Calculated properties

With r2SCAN+U, we obtain for SrCrO2 (Amm2) an enthalpy of formation of -2.52 eV per atom.

With DFT-r2SCAN, we obtain for K2NaN (Fm-3m) an enthalpy of formation of 0.69 eV per atom.

Calculations on LaCo2B2 (I4/mmm) with DFT-r2SCAN yield an enthalpy of formation of -0.44 eV per atom.

With DFT-r2SCAN, we obtain for PmMg3Bi3 (P63/mmc) an enthalpy of formation of -0.53 eV per atom.